Calculated properties

[r²SCAN] diamond-cubic Ge [Fd-3m], vacancy of Ge next to interstitial H, at the measured lattice, charge -3, C3v symmetry, atom: the defect's H, with 1 Ge as neighbours (remark: the cell may be too small): single-atom (Einstein) wavenumber (stiffest axis, with all other atoms held) = 2004 cm-1, single-atom (Einstein) wavenumber (middle axis, with all other atoms held) = 443 cm-1, single-atom (Einstein) wavenumber (softest axis, with all other atoms held) = 436 cm-1
[LAK ΔSCF on r2SCAN geometries] TiN(001)/monoclinic ZrO2(010)/TiN(001) capacitor with excess oxygen (5.5 atoms/nm²), O atom (bonded to 1 Ti at 1.77 Å and 1 Zr at 1.99 Å with an angle of 143°; 3.9 Å from the defect's centre; 1.8 Å into the monoclinic ZrO2(010) from the electrode's outer plane) at Al on Zr's site (3.4 Å into the monoclinic ZrO2(010) from the electrode's outer plane) in a stack (remark: atoms' shifts narrowly missed their lab check; one small model of the interface; includes a wider rearrangement of the stack; atoms move off their sites): core-level O 1s binding-energy shift (relative to the same atom without the defect) = -0.66 eV
[r2SCAN+rVV10] regular As-As bond near the Al2O3/As-terminated In0.5Ga0.5As(001) interface, 1.2 Å into the In0.5Ga0.5As from interface 1, the upper As-terminated (001) face of In0.5Ga0.5As against Al2O3, total charge 0, reaction: among the atoms of As-As + HF, a step that breaks As-As, Al-O and F-H and forms As-As, As-H, Al-F and Al-F (remark: one path at one site in one model; an end point may not be fully relaxed; the path dips below its start; not checked against measurements): reaction energy (final less initial state) = -1.48 eV
[r²SCAN] Sc-site Al at the commensurate Al3Sc(111)/TaN(0001) heterointerface, with TaN in the WC structure type and Ta-terminated, 0.87 nm² per antisite atom, 1:4 surface unit cells, rotation angle 0°, misfit strains of -1.6% and -1.6% taken up by TaN (remark: not checked against measurements; an idealized interface, with no sites tried inside the TaN; the host has moments that may be an artifact; the conductor would break within itself first): free-surface segregation energy from a substitutional site in bulk Al3Sc (negative if bound) (antisite atom on the TaN fracture surface) = -0.41 eV
[transition-state theory on CCSD(T)//PBE0-D3(BJ)] gas-phase reaction SiMe3(NMe2) + H2O → SiMe2(NMe2)(OH) + CH4 (remark: not checked against measurements; the barrier from the reactants' complex may be much higher): log10 of the rate per molecule in s⁻¹ under 100 Pa of the co-reactant (200 °C) = -19.8, log10 of the rate per molecule in s⁻¹ under 100 Pa of the co-reactant (300 °C) = -16.0, log10 of the rate per molecule in s⁻¹ under 100 Pa of the co-reactant (400 °C) = -13.4
[HSE] O vacancy near the interface of monoclinic HfO2(001) on amorphous SiO2, 0.2 Å into the monoclinic HfO2 from interface 1, at a site bonded to 2 Hf + 1 Si (remark: one site in one model): net spin moment (charge state -2) = 0.00 μB, shortest distance across the vacancy, Si-Hf (charge state -2) = 2.88 Å, largest Hirshfeld spin of one atom, on Hf (charge state -2) = 0.08 μB
[ωB97M-V//ωB97X-D3(BJ)] gaseous AgO, name: silver monoxide: O 2p share of the orbital emptied by vertical ionization = 93 %, Ag 4d share of the orbital emptied by vertical ionization = 5 %, root-mean-square radius of the orbital emptied by vertical ionization = 1.1 Å
[rev-vdW-DF2] Mo(CO) on N-precovered Mo(110) (10.7 N/nm²), surface cell area 1.12 nm² (remark: the surface itself rearranges; the layer has a lower arrangement that the search missed): net Bader charge on the adsorbate = 1.22 e, work function change on adsorption = -0.35 eV, highest harmonic wavenumber of the adsorbate = 2002 cm-1
[RPBE//rev-vdW-DF2] CH2NH2(a) → CH2(a) + NH2(a), TiN(100), N/Ti termination: activation barrier from the adsorbed reactant = 1.43 eV
[GGA-PBEsol] cluster of 4 Mo atoms on Ti(0001), lowest total energy among the structures sampled, no cluster-surface reaction (remark: the same calculation in r2SCAN+rVV10 missed its lab check; rests on an intact structure that is metastable against reacting with the surface; the program warned about an electronic state; the slab's magnetism may be an artefact): energy per atom relative to the bulk metal = 0.94 eV, binding energy per atom against free atoms (positive if bound) = 6.18 eV, energy to split into adsorbed clusters of 2 and 2 atoms = 1.17 eV
[r²SCAN] amorphous Ga-Zn mixed oxide with a molar Ga-to-Zn ratio of 1:2, O atom (bonded to 1 Ga and 2 Zn; 2.95 Å from the defect) at an O vacancy holding two H (charge +2; as one H on metal and a hydroxyl; the missing O was bonded to 2 Ga and 1 Zn; nearest metals Ga at 1.8 Å, Ga at 1.9 Å, Zn at 2.3 Å, Zn at 2.7 Å and Zn at 3.6 Å) (remark: such values missed their lab check; a learned potential made the glass; the sign means little, as η is near 1): quadrupole coupling C_Q of ¹⁷O = 4.69 MHz, field-gradient asymmetry η = 0.92
[r²SCAN] gallium nitride, substitutional fluorine impurity at the nitrogen site, M_tot = 0 μ_B at q = +2, M_tot = 1 μ_B at q = +1 (remark: one charge is never the lowest (negative U); this method missed its lab check): transition level above valence band (+2/+1) = 2.29 eV, transition level below conduction band (+2/+1) = 0.07 eV
[r2SCAN+rVV10] OSG (SiCOH) with a Si-CH2-Si to Si-O-Si ratio of 1:3 (Si32C16O48H32 cell), one H2 molecule, bottleneck of one simulation box, ring composition Si9C3O6, nearest atom of the unperturbed glass 1.06 Å from the center, minimum guest–host separation r(H···H) = 1.94 Å (remark: the glass is a bond-switching model): length of the hop over the barrier = 7.1 Å, largest net move of an atom of the glass in the hop over the barrier = 0.1 Å, barrier of that single hop from its shallower side (at coarser settings) = 0.56 eV, barrier of that single hop from its deeper side (at coarser settings) = 0.58 eV
[rev-vdW-DF2//r2SCAN+rVV10] β-Si3N4(0001) with 6.0 × 10^14 cm⁻² NH2 and 6.0 × 10^14 cm⁻² NH, etch step (*N)2Si(OH)2 + HCOOH(g) → (*N)Si(OCHO)(OH)2 + *NH (HCOOH breaking the Si-N back bond; once the site has reacted with 1 H2O; the site also has a dative bond to *NH2), 1.50 nm² surface cell (remark: r2SCAN+rVV10 missed its lab check on barriers): activation barrier (from the adsorbed state) = 2.89 eV, transition-state energy (relative to the separated reactants) = 2.19 eV, reverse barrier = 3.07 eV
[ωB97M-V/SMD//B3LYP-D4 with no outer waters] aqueous [Zr(OH)2(H2O)6]²⁺ ion, triangular dodecahedral, 2S+1 = 1: intrinsic atomic orbital charge on Zr = 1.77 e, mean intrinsic atomic orbital charge per water ligand = 0.18 e, mean intrinsic atomic orbital charge per hydroxide ligand = -0.44 e, intrinsic atomic orbital charge on the most positive H = 0.444 e
[optB88-vdW//rev-vdW-DF2] atomic Br adsorbed on Si-terminated TaSi2(10-12) (remark: the same calculation in rev-vdW-DF2 missed its lab check on binding energies): harmonic free energy of adsorption at 10 Pa (200 °C) = -2.11 eV, harmonic free energy of adsorption at 10 Pa (300 °C) = -1.91 eV, harmonic free energy of adsorption at 10 Pa (400 °C) = -1.70 eV
[harmonic transition-state theory on RPBE//rev-vdW-DF2] the reaction H2* → 2 H* on Ru(10-15) precovered with 5.9 C2H5 per nm², 1.35 nm² cell (remark: the layer rearranges into a lower form than its reference; it may split as it lands; the barrier may be too high, as the path starts above the reactants' lowest state; counts from the reactant's rearranged layer; the top may be too high, as its layer is in a higher form than the reactant's; the search may have missed a lower arrangement of the layer): log10 of the forward rate constant in s⁻¹ (200 °C) = 5.0, log10 of the forward rate constant in s⁻¹ (300 °C) = 6.4, log10 of the forward rate constant in s⁻¹ (400 °C) = 7.4
[r2SCAN-D4//ωB97X-D3(BJ)] vapor-phase addition reaction between Ta((CH3)3CN)(N(CH3)2)3 and NH3 that yields Ta((CH3)3CNH)(N(CH3)2)3(NH2) (remark: not checked against measurements): reaction enthalpy at 298 K = -47.9 kJ/mol
[r²SCAN] amorphous InGaZnO4 (cooled at 3 K/ps), O atom (bonded to 1 In, 2 Ga and 1 Zn; 3.68 Å from the defect) at interstitial H (charge +1; as a hydroxyl; nearest metals In at 2.6 Å, Zn at 2.6 Å, In at 2.6 Å, Ga at 2.7 Å and Zn at 2.9 Å) (remark: not checked against measurements; a learned potential made the glass; includes a lasting rearrangement of the glass; without the cell's charged background, about 0.2 eV higher per unit of positive charge; with the core hole its sign may differ): initial-state O 1s binding-energy shift (relative to its element's mean in the defect-free film) = 0.27 eV, initial-state O 1s binding-energy shift (relative to the same atom without the defect) = 0.14 eV
[r2SCAN+rVV10] one Cl2 molecule on free-standing monolayer h-BN with a ten-atom hole (two fused rings) whose 8 rim atoms each carry one H, penetration transition state, optimized defect has two distinct faces, one denoted upper (remark: the molecule can also react with the sheet): Cl-Cl bond length in the molecule = 1.972 Å, widening of the opening (mean in-plane move of the nearest atoms away from the guest) = 0.09 Å, largest displacement of an atom of the sheet = 1.44 Å, deformation energy of the sheet = 0.21 eV, net spin moment = 0.00 μB
[RPBE] fcc Rh(111) / Mo-terminated A15 Mo3Al(001) junction, bottom-up sequence, lattice matching 15:4 (surface cells), largest strain 2.1%, in-plane rotation of close-packed rows 14° per successive crystal (remark: the same calculation in r2SCAN missed its lab check; an idealized interface): work of adhesion (between the lower Rh and the upper Mo3Al) = 4.16 J/m²
[GGA-PBEsol] TiO2 in the anatase structure with Ti-site substitution of 1 Hf per 8 f.u., (101) film at +2% biaxial strain, space group P1, the ideal anatase cell's axes (remark: the same calculation in r2SCAN+rVV10 missed its lab check; the cell is polar, so this may be a frozen ferroelectric's response; r2SCAN+rVV10 missed a lab check of how strain shifts anatase's soft mode): soft-mode frequency along a = 104 cm-1, soft-mode frequency along b = 120 cm-1, soft-mode frequency along c = 280 cm-1, soft-mode share of the ionic permittivity along a = 0.28, soft-mode share of the ionic permittivity along b = 0.34, soft-mode share of the ionic permittivity along c = 0.18
[r2SCAN+rVV10//rev-vdW-DF2] solid Ca(C9H10BN6)2 (C9H10BN6 has SMILES c1cnn([BH-](n2cccn2)n2cccn2)c1), molecular crystal, space group P21/c, 4 formula units per primitive cell, hypothetical packing copied from the Sr analogue (remark: the same calculation in rev-vdW-DF2 missed its lab check on differences between like compounds): static sublimation energy (no vibrations) = 167.2 kJ/mol, sublimation enthalpy at 298 K (estimated as the static energy minus 2RT) = 162.2 kJ/mol
[HSE] gallium arsenide, vacancy on the arsenic sublattice, charge 0, spin 1/2, about Cs symmetry, nucleus: As with 4 Ga at 2.45 to 2.49 Å, 2.49 Å from the atom with the most spin (remark: this charge is never the stable one; the isotropic part lacks core polarization; in a test radical the isotropic part was over 25% off the all-electron value): principal ⁷⁵As hyperfine value (smallest in size) = 92.7 MHz, principal ⁷⁵As hyperfine value (middle in size) = 96.1 MHz, principal ⁷⁵As hyperfine value (largest in size) = 137 MHz